formula & symmetry & system & method & result \\
\hline
HfTi3O8 & P2 & F substituting for O (site 3 of 4), 12.5% F & vdW-DF & net spin moment of the cell 1 μB; largest spin moment on one atom 0.444 μB \\
SiSn & P3m1 & (11-20) surface, 6.4 Å film, hydrogen-capped & DFT (r2SCAN) & ionization energy 4.87 eV \\